First-principles data

atomic chlorine adsorbed on molybdenum (110) with boron preadsorbed at 23.2 atoms/nm², 1.12 nm² surface supercell
functional: RPBE//rev-vdW-DF2
remark: the same calculation in rev-vdW-DF2 missed its lab check on clean surfaces
adsorption energy E_ads (negative = bound): -2.79 eV
change in adsorption energy relative to the clean surface (positive = weaker binding): 1.05 eV

N2H4 adsorbed on Rh(211)
functional: optB88-vdW//rev-vdW-DF2
remark: the same calculation in rev-vdW-DF2 missed its lab check
adsorption energy E_ads (negative = bound): -1.76 eV
reaction energy of formation from gaseous NH3 and gaseous H2: 0.13 eV

SiF4 on Si(100)-(2×1) with each dimer atom capped by a single Cl, molecularly adsorbed at 0.85 per nm²
functional: rev-vdW-DF2//r²SCAN+rVV10
remark: not checked against measurements
adsorption energy (negative if bound): -0.13 eV

GaCl3 adsorbed on amorphous SiO2 with 4.1 OH per nm², coverage 0.69 per nm², intact
functional: HSE06-D3//r²SCAN+rVV10
remark: the same calculation in r2SCAN+rVV10 missed its lab check; one small patch, and a learned potential made the glass; counts from the monomer, though the vapour can be largely dimers; the surface is metastable, as it has a lower form
adsorption energy (negative if bound): -1.35 eV

trimethyl(pyrrolidino)silane adsorbed on hydroxylated monoclinic ZrO2(-111), with 4.5 bridging OH per nm², molecularly adsorbed at 0.75 per nm²
functional: RPBE-D3//r²SCAN+rVV10
remark: not checked against measurements
adsorption energy (negative if bound): -1.04 eV

CH3CH(CH3)CHC(CH3)CH3 adsorbed on Ru(10-11)
functional: r²SCAN+rVV10//rev-vdW-DF2
remark: the same calculation in rev-vdW-DF2 missed its lab check
adsorption energy E_ads (negative = bound): -1.87 eV
reaction energy of formation from gaseous CH4 and gaseous H2: 3.87 eV

Co(acac)2 adsorbed on bare Cu(111), coverage 0.67 per nm², intact
functional: rev-vdW-DF2
remark: the same calculation in r2SCAN+rVV10 missed its lab check
adsorption energy (negative if bound): -2.12 eV

atomic H adsorbed on amorphous HfO2 with 6.7 F per nm², 0.84 adsorbates per nm²
functional: HSE06-D3//r²SCAN+rVV10
remark: not checked against measurements; one small patch, and a learned potential made the glass; the surface is metastable, as it has a lower form
adsorption energy (negative if bound): -0.83 eV
adsorption energy E_ads, with ½ E(H2) as the adsorbate reference: 1.44 eV

cyclic fragment cyclo[C(CH2)CHCHCHCH] on Ni-terminated δ-Ni2Si(100), indexed with b < a < c
functional: optB88-vdW//rev-vdW-DF2
remark: the same calculation in rev-vdW-DF2 missed its lab check
adsorption energy E_ads (negative = bound): -2.58 eV
reaction energy of formation from gaseous CH4 and gaseous H2: 5.18 eV

PH3/α-Al2O3(0001) (clean surface), molecularly adsorbed at 0.73 per nm²
functional: HSE06-D3//r²SCAN+rVV10
remark: not checked against measurements
adsorption energy (negative if bound): -1.07 eV

SiH3(NMe2) adsorbed on bare TiN(111), ending in Ti, molecularly adsorbed at 1.08 per nm²
functional: r²SCAN+rVV10
remark: this method missed its lab check; the slab's magnetism is unchecked; the slab's magnetism is probably much exaggerated; at best metastable, as a reacted form is lower in r2SCAN+rVV10
adsorption energy (negative if bound): -3.44 eV

Al(C2H5)3 adsorbed on Al-terminated θ-CuAl2(001) precovered with 15.7 Al per nm², 1.46 nm² surface supercell
functional: RPBE//rev-vdW-DF2
remark: the same calculation in rev-vdW-DF2 missed its lab check on clean surfaces
adsorption energy E_ads (negative = bound): 0.08 eV
change in adsorption energy relative to the clean surface (positive = weaker binding): 0.09 eV

Si(OEt)4 adsorbed on bare Si0.5Ge0.5(100), with buckled dimers (p(2×2)), molecularly adsorbed at 0.82 per nm²
functional: rev-vdW-DF2//r²SCAN+rVV10
remark: the same calculation in r2SCAN+rVV10 missed its lab check; one random arrangement of the alloy
adsorption energy (negative if bound): -1.35 eV

N2O on bare θ-phase TaN(0001) terminating in Ta, molecularly adsorbed at 1.12 per nm²
functional: rev-vdW-DF2
remark: the same calculation in r2SCAN+rVV10 missed its lab check; the surface is metastable, as it has a lower form; at best metastable, as a reacted form is lower in r2SCAN+rVV10
adsorption energy (negative if bound): -3.43 eV

CO adsorbed on Al/Ni-terminated NiAl(110) precovered with 4.3 CO per nm², 0.94 nm² surface supercell
functional: r²SCAN+rVV10//rev-vdW-DF2
remark: the same calculation in rev-vdW-DF2 missed its lab check on clean surfaces
adsorption energy E_ads (negative = bound): -1.42 eV
change in adsorption energy relative to the clean surface (positive = weaker binding): 0.05 eV

SiH3OC(CH3)(CHC(CH3)(O)) adsorbed on Sc/Si-terminated ScSi(010) (axes c < a < b)
functional: rev-vdW-DF2
remark: this method missed its lab check; the program warned about an electronic state; a lower, chelated state may have been missed
adsorption energy E_ads (negative = bound): -3.48 eV
formation energy w.r.t. CH4(g) + H2O(g) + SiH4(g) + H2(g): 1.67 eV

HfCp(NMe2)3 adsorbed on 4H-SiC(0001), with one OH on each top Si atom, molecularly adsorbed at 1.02 per nm²
functional: HSE06-D3//r²SCAN+rVV10
remark: not checked against measurements; an idealized termination
adsorption energy (negative if bound): -0.80 eV

atomic N adsorbed on bare NiSi(010), in the setting Pnma, whose b is the shortest axis, 0.89 adsorbates per nm²
functional: r²SCAN+rVV10
remark: not checked against measurements; the thin slab distorts; the surface is metastable, as it has a lower form
adsorption energy (negative if bound): -5.95 eV
adsorption energy E_ads, with ½ E(N2) as the adsorbate reference: -1.16 eV

F adatom on NH2/H-terminated AlN(10-10) (one NH2 per top Al, one H per top N), 1.08 adsorbates per nm²
functional: rev-vdW-DF2//r²SCAN+rVV10
remark: not checked against measurements
adsorption energy (negative if bound): -2.78 eV
adsorption energy E_ads, with ½ E(F2) as the adsorbate reference: -1.60 eV

BuSH adsorbed on β-Si3N4(0001) with 6.0 F and 6.0 NH per nm², coverage 0.67 per nm², intact
functional: rev-vdW-DF2//r²SCAN+rVV10
remark: not checked against measurements
adsorption energy (negative if bound): -0.48 eV

PF3 adsorbed on Pt(111)
functional: optB88-vdW//rev-vdW-DF2
remark: the same calculation in rev-vdW-DF2 missed its lab check
adsorption energy E_ads (negative = bound): -1.72 eV
formation energy relative to HF(g), PH3(g) and H2(g): -3.26 eV

In(acac)3 adsorbed on fluorinated bixbyite In2O3(111), with 10.1 F per nm², coverage 0.56 per nm², intact
functional: rev-vdW-DF2//r²SCAN+rVV10
remark: not checked against measurements; partly dissociated, with a bond stretched by over 18%; one of several forms of this termination
adsorption energy (negative if bound): -1.85 eV

SiH4 adsorbed on bare rutile TiO2(110), coverage 0.87 per nm², intact
functional: HSE06-D3//r²SCAN+rVV10
remark: not checked against measurements; depends on the slab's thickness; at best metastable, as a reacted form is lower in r2SCAN+rVV10
adsorption energy (negative if bound): -0.57 eV

SiMe3(NHSiMe3) adsorbed on bare Co(0001), molecularly adsorbed at 0.68 per nm²
functional: r²SCAN+rVV10
remark: this method missed its lab check; at best metastable, as a reacted form is lower in r2SCAN+rVV10
adsorption energy (negative if bound): -0.80 eV

MoOBr3/β-Mo2N(001) (mixed Mo/N termination)
functional: rev-vdW-DF2
remark: this method missed its lab check
adsorption energy E_ads (negative = bound): -5.67 eV
energy of formation from Mo(s), HBr(g), H2O(g) and H2(g): -6.35 eV

NO on freestanding 1L-MoS2, molecularly adsorbed at 0.72 per nm²
functional: ωB97M-V//r²SCAN+rVV10
remark: not checked against measurements
adsorption energy (negative if bound): -0.12 eV

BF3 adsorbed on amorphous InGaZnO4 with 6.9 OH per nm², coverage 0.86 per nm², intact
functional: r²SCAN+rVV10
remark: not checked against measurements; partly dissociated, with a bond stretched by over 18%; one small patch, and a learned potential made the glass; the surface is metastable, as it has a lower form; a bond of the surface opens
adsorption energy (negative if bound): -1.90 eV